Computed values

Formula  Symmetry  Functional  Optical birefringence  Refractive index (RI)
orthorhombic CuCNO  Cmcm  r2SCAN, of the electrons alone, at long wavelengths  0.846  2.204